Simulation summary

r2SCAN with spin–orbit coupling gives triclinic AlHTe (P1) a SOC-induced valence-band spin splitting of 0.00 meV and a SOC-induced conduction-band spin splitting of 110 meV.
r2SCAN+rVV10 gives rhombohedral La2BiS (R-3m) a Bi 6p-band center vs. E_F (occupied states) of -2.12 eV, a 3p-projected electron count per S site in the occupied bands of 4.6 and a S 3p-band center vs. E_F (occupied states) of -4.49 eV.
r2SCAN+rVV10 gives the 119Sn nuclear gamma resonance (NGR) spectrum of rhombohedral PbSn2As2 (R-3m) a δ_IS (Sn, rel. to CaSnO3 or SnO2) of 2.60 mm/s, a Sn quadrupole splitting of 0.41 mm/s, a zz component of the Sn electric-field-gradient tensor in its principal axis system of -4.97 ×10²¹ V/m² and an EFG asymmetry parameter η at the Sn site of 0.00.
r2SCAN+U predicts that tetragonal Li2MnF4 (P4_322) has an electron effective mass m* of 0.65 m_0.
r2SCAN predicts that tetragonal Ta4Ru5Sn (P4/mmm) has a free-carrier plasma frequency of 4.07 eV, a root-mean-square Fermi velocity of 3.61 ×10⁵ m/s, a product of electrical resistivity ρ and carrier mean free path λ of 11.7 ×10⁻¹⁶ Ω m², a minimum plasma frequency of 1.63 eV, a maximum plasma energy ħω_p of 4.85 eV and a best-axis ρλ of 8.42 ×10⁻¹⁶ Ω m².
r2SCAN predicts that monoclinic Li3Mg2ReO6 (C2/m) has an electron effective mass perpendicular to the ab plane of 5.8 m_0, an electron effective mass along [010] of 6.7 m_0 and a m_e* along a of 19 m_0.
r2SCAN+U shifted to the HSE06 gap gives monoclinic Ca3Ni2Si4O14 (C2/c) a zero-frequency electronic refractive index of 1.84, an optical permittivity ε_opt of 3.37, a RI at 589 nm of 1.90, a long-wavelength birefringence of 0.101, a Δn at 589 nm of 0.132 and a photon energy hν at the 1 per micron onset of direct absorption of 2.87 eV.
r2SCAN gives half-Heusler LuNiBi a V/N of 21 Å³/atom.
r2SCAN gives monoclinic MnCu6Ge2 (C2/m) a nearest-neighbour Cu–Ge distance of 2.37 Å, a first-neighbor distance r(Cu–Cu) of 2.51 Å and a nearest-neighbour Mn–Cu distance of 2.57 Å.
r2SCAN predicts that Mn2Ru3Al (Cmmm) has a formation energy per atom of -0.3 eV/atom.
r2SCAN gives monoclinic BaIn2Sn8 (C2/m) a first-neighbor distance r(Sn–Sn) of 2.93 Å, a first-neighbor distance r(In–In) of 3.02 Å and a nearest-neighbour Ba–Sn distance of 3.83 Å.
r2SCAN+rVV10 predicts that rhombohedral Ca2PdAl (R3m) has an Al quadrupolar coupling constant C_Q (absolute value) of 11.0 MHz and a highest ν_NQR(Al) of 3.30 MHz.
r2SCAN+rVV10 predicts that Ac4ThP5 (I4/m) has a density of states at the Fermi level of 0.23 per eV per atom.
HSE06 gives V4OF11 (P1) a largest sphere-integrated V moment magnitude of 1.54 μB and a largest sphere-integrated O moment magnitude of 0.16 μB.
r2SCAN predicts that CaCu3S3 (R-3) has an elastic modulus c15 of -7.5 GPa.
r2SCAN+U gives rhombohedral Mn2InGaO6 (R3) a m_n* parallel to the (001) plane of 1.6 m_0 and an electron effective mass along [001] of 1.2 m_0.